Computed values

| Crystal | Symmetry | System | Method | Remark | Density of electronic states g(E) within roughly 0.2 eV on either side of the Fermi level [states/eV per atom] |
|---|---|---|---|---|---|
| CuAl$_{2}$ | - | thin film exposing the (110) face, about 12 Å thick, with In for the outermost Al | DFT-PBE | - | 0.332 |
| monoclinic PtSnS$_{2}$Se$_{2}$ | C2/m | - | r2SCAN+rVV10 | doubtful | 0.037 |
| orthorhombic CoTiSi | Pnma | (001)-oriented surface, 13.8 Å film | DFT-PBE | - | 1.054 |
| V (vanadium metal) | - | thin film exposing the (110) face, about 11 Å thick, with Mn for the outermost V | DFT-PBE | - | 0.949 |
| CoSn2 | I4/mcm | (101) surface, 8.2 Å film | DFT-PBEsol | - | 0.693 |
| tetragonal AlCuNiAg | P4mm | (110)-oriented surface, 8.2 Å film | DFT-PBE | doubtful | 0.480 |
| B20 nickel monosilicide | - | (001)-oriented surface, 13.4 Å film | DFT (LDA) | - | 0.357 |
| rhombohedral PtTe | R$\bar{3}$m | (10$\bar{1}$1)-oriented surface, 6.8 Å film | DFT-PBE | doubtful | 0.463 |